Simulation summary

Q: What does r2SCAN+rVV10 give for Pb5S2Br6 (C2/m, No. 12)?
A: The barycentre of the filled part of the Br 4p band referenced to the valence band edge E_v is -2.10 eV.

Q: What does r2SCAN+rVV10 give for SiTeCl (C2/m, No. 12)?
A: The barycentre of the filled part of the Cl 3p band referenced to the valence band edge E_v is -3.93 eV.

Task: estimate the r2SCAN+rVV10 result for TaK3I2Cl6 (C2/m, No. 12).
Answer: barycentre of the filled part of the Cl 3p band referenced to the valence band edge E_v -3.25 eV

Task: estimate the r2SCAN+rVV10 result for cubic K2SnBr6 (Fm-3m).
Answer: barycentre of the filled part of the Br 4p band referenced to the valence band edge E_v -1.44 eV

Task: estimate the r2SCAN+U+rVV10 result for In3MnBr5 (I4/mcm, No. 140).
Answer: barycentre of the filled part of the Br 4p band referenced to the valence band edge E_v -2.95 eV

Task: estimate the r2SCAN+rVV10 result for PuCdRbTe3 (Cmcm, No. 63).
Answer: barycentre of the filled part of the Pu 5f band referenced to the valence band edge E_v -0.86 eV, Te 5s orbital occupancy per atom 1.7, barycentre of the filled part of the Te 5s band referenced to the valence band edge E_v -10.77 eV, Te 5p orbital occupancy per atom 4.7 and barycentre of the filled part of the Te 5p band referenced to the valence band edge E_v -2.17 eV

Task: estimate the r2SCAN+rVV10 result for CsGd2Ag3Se5 (Cmcm).
Answer: barycentre of the filled part of the Gd 4f band referenced to the valence band edge E_v -4.98 eV, Se 4p orbital occupancy per atom 4.8 and barycentre of the filled part of the Se 4p band referenced to the valence band edge E_v -2.47 eV

Task: estimate the r2SCAN+rVV10 result for ThCuCsSe3 (Cmcm, No. 63).
Answer: barycentre of the filled part of the Th 5f band referenced to the valence band edge E_v -1.33 eV, Se 4p orbital occupancy per atom 4.7 and barycentre of the filled part of the Se 4p band referenced to the valence band edge E_v -2.26 eV

Q: What does r2SCAN+U give for NpLiRbBr6 (P-31c, No. 163)?
A: The barycentre of the filled part of the Br 4p band referenced to the valence band edge E_v is -1.11 eV.

Task: estimate the r2SCAN+rVV10 result for Y3Ag3ZrTe8 (R-3m).
Answer: barycentre of the filled part of the Te 5s band referenced to the valence band edge E_v -10.95 eV, Te 5p orbital occupancy per atom 4.7 and barycentre of the filled part of the Te 5p band referenced to the valence band edge E_v -2.51 eV

Q: What does r2SCAN+rVV10 give for AgRb2PSe4 (P-1, No. 2)?
A: The barycentre of the filled part of the Se 4p band referenced to the valence band edge E_v is -2.11 eV.

Q: What does r2SCAN+U+rVV10 give for TlAgVI6 (C2)?
A: The barycentre of the filled part of the V 3d band referenced to the valence band edge E_v is -1.94 eV, the I 5p orbital occupancy per atom is 5.3 and the barycentre of the filled part of the I 5p band referenced to the valence band edge E_v is -2.06 eV.

Task: estimate the r2SCAN+rVV10 result for potassium tin tribromide (Cmcm, No. 63).
Answer: barycentre of the filled part of the Br 4p band referenced to the valence band edge E_v -2.56 eV

Task: estimate the r2SCAN+U result for NpRb2Br4Cl2 (C2/m, No. 12).
Answer: barycentre of the filled part of the Br 4p band referenced to the valence band edge E_v -1.14 eV, Cl 3p orbital occupancy per atom 5.4 and barycentre of the filled part of the Cl 3p band referenced to the valence band edge E_v -1.71 eV

Task: estimate the r2SCAN+rVV10 result for ThBaK2Te4 (P2/m, No. 10).
Answer: barycentre of the filled part of the Th 5f band referenced to the valence band edge E_v -0.83 eV, Te 5s orbital occupancy per atom 1.8, barycentre of the filled part of the Te 5s band referenced to the valence band edge E_v -9.65 eV, Te 5p orbital occupancy per atom 4.9 and barycentre of the filled part of the Te 5p band referenced to the valence band edge E_v -1.25 eV

Task: estimate the r2SCAN+rVV10 result for NaTlCdCl4 (P21/m).
Answer: barycentre of the filled part of the Cl 3p band referenced to the valence band edge E_v -1.56 eV